Calculated properties

bare W(110), WOCl4 adsorbed on a full inhibitor layer of aniline (bound by aniline → C6H6N* + ½ H2; 2.7 per nm²), less one molecule per cell,, 1.48 nm² cell, gas at 10 Pa by transition-state theory on optB88-vdW//r2SCAN+rVV10 (remark: not checked against measurements; with estimated vibrations) -> log10(equilibrium coverage) of the molecularly adsorbed species at 400 °C, as a fraction of sites and with reactions neglected 0.0
amorphous HfO2 with 6.7×10¹⁴ OH/cm², H2O adsorbed on a full inhibitor layer of octylphosphonic acid (bound by OctPO3H2 + OH* → PC8H17O3* + H* + H2O; 5.0 per nm²), 1.19 nm² cell, gas at 10 Pa by transition-state theory on optB88-vdW//r2SCAN+rVV10 (remark: r2SCAN+rVV10 missed its lab check on layers' densities and losses; one patch of a glass that a learned potential made) -> log10(equilibrium coverage) of the molecularly adsorbed species at 250 °C, as a fraction of sites and with reactions neglected -10.1
bare Cu(111) slab, tricarbonyl(trimethylenemethane)ruthenium adsorbed on a full inhibitor layer of octylphosphonic acid (bound by OctPO3H2 → PC8H18O3* + ½ H2; 5.4 per nm²), 1.48 nm² cell, gas at 10 Pa by transition-state theory on optB88-vdW//r2SCAN+rVV10 (remark: not checked against measurements; with estimated vibrations) -> log10(equilibrium coverage) of the molecularly adsorbed species at 250 °C, as a fraction of sites and with reactions neglected -10.2
amorphous SiO2 with 4.1×10¹⁴ OH/cm², (tert-butylimido)tris(dimethylamido)tantalum adsorbed on a full inhibitor layer of (dimethylamino)trimethylsilane (bound by SiMe3(NMe2) + H* → SiC3H9* + C2H7N; 2.8 per nm²), 1.45 nm² cell, gas at 10 Pa by transition-state theory on optB88-vdW//r2SCAN+rVV10 (remark: not checked against measurements; one patch of a glass that a learned potential made; the slab has a lower form; with estimated vibrations) -> log10(equilibrium coverage) of the molecularly adsorbed species at 250 °C, as a fraction of sites and with reactions neglected -7.8
TiN(111), with a full layer of O in the places of the next N, and H on one O in three, carrying the product of O-H* + Ru(EtCp)(NC4H4) → O-Ru(EtCp)* + pyrrole, H2 adsorbed, 0.93 nm² cell, gas at 10 Pa by transition-state theory on r2SCAN+rVV10 (remark: not checked against measurements; the precursor's own reaction is doubtful) -> log10(equilibrium coverage) of the molecularly adsorbed species at 250 °C, as a fraction of sites and with reactions neglected -7.7
bare Mo(110), dimethylbis(methylcyclopentadienyl)hafnium adsorbed, 1.12 nm² cell, gas at 10 Pa by transition-state theory on rev-vdW-DF2//r2SCAN+rVV10 (remark: this method missed its lab check on desorption; the adsorbed molecule has a nearly broken bond) -> log10(equilibrium coverage) of the molecularly adsorbed species at 250 °C, as a fraction of sites and with reactions neglected 0.0
w-CoO(0001) with a bridging OH density of 5.7 × 10¹⁴ cm⁻² (Co native oxide model), tricarbonyl(cycloheptatriene)molybdenum adsorbed, 1.40 nm² cell, gas at 10 Pa by transition-state theory on rev-vdW-DF2//r2SCAN+rVV10 (remark: not checked against measurements; includes a rearrangement of the surface; the adsorbed molecule has a nearly broken bond; this method nearly closes the oxide's gap) -> log10(equilibrium coverage) of the molecularly adsorbed species at 250 °C, as a fraction of sites and with reactions neglected -4.0
Ru(0001)-(2×2)-O (0.25 ML, hcp sites), tetrakis(dimethylamido)hafnium adsorbed on a full inhibitor layer of (dimethylamino)trimethylsilane (bound by SiMe3(NMe2) → SiC3H9* + C2H6N*; 1.1 per nm²), less one molecule per cell,, 1.76 nm² cell, gas at 10 Pa by transition-state theory on rev-vdW-DF2//r2SCAN+rVV10 (remark: not checked against measurements; with estimated vibrations) -> log10(equilibrium coverage) of the molecularly adsorbed species at 250 °C, as a fraction of sites and with reactions neglected 0.0